DFT results

When [Ni(C₅HF₆O₂)(H₂O)₄]+ (solvent: water) (octahedral, triplet, ligand bound by 2 carbonyl O; ligand, in any protonation state: hexafluoroacetylacetonate) is calculated with ωB97M-V/SMD//B3LYP-D4 with no outer waters, the intrinsic atomic orbital charge on Ni is 1.40 e, the intrinsic atomic orbital charge on the hexafluoroacetylacetonate ligand is -0.77 e, the mean intrinsic atomic orbital charge per water ligand is 0.09 e, the intrinsic atomic orbital charge on the most positive H is 0.436 e and the spin population on Ni is 1.77.

When [Ni(C₂H₄NO₂)(H₂O)₄]+ (solvent: water) (octahedral, triplet, ligand bound by 1 O on N and 1 carbonyl O, protonated at amide N; ligand, in any protonation state: acetohydroxamate) is calculated with ωB97M-V/SMD//B3LYP-D4 with no outer waters (remark: a structure keeps a stray imaginary mode), the intrinsic atomic orbital charge on Ni is 1.38 e, the intrinsic atomic orbital charge on the acetohydroxamate ligand is -0.72 e, the mean intrinsic atomic orbital charge per water ligand is 0.09 e, the intrinsic atomic orbital charge on the most positive H is 0.434 e and the spin population on Ni is 1.77.

When the [Ni(C₂H₆O₂)(H₂O)₄]2+ cation in aqueous media (octahedral, triplet, ligand bound by 2 alcohol OH, protonated at coordinated alcohol O ×2; ligand, in any protonation state: ethylene glycol) is calculated with ωB97M-V/SMD//B3LYP-D4 with no outer waters, the intrinsic atomic orbital charge on Ni is 1.40 e, the intrinsic atomic orbital charge on the ethylene glycol ligand is 0.20 e, the mean intrinsic atomic orbital charge per water ligand is 0.10 e, the intrinsic atomic orbital charge on the most positive H is 0.437 e and the spin population on Ni is 1.78.

We ran ωB97M-V/SMD//B3LYP-D4 with no outer waters on [Ni(C₂H₃O₂)₂(H₂O)₃] in water (distorted octahedral, triplet, ligand bound by 3 carboxyl O; ligand, in any protonation state: acetate) and found that its intrinsic atomic orbital charge on Ni is 1.37 e, its mean intrinsic atomic orbital charge per acetate ligand is -0.77 e, its mean intrinsic atomic orbital charge per water ligand is 0.05 e, its intrinsic atomic orbital charge on the most positive H is 0.432 e and its spin population on Ni is 1.77.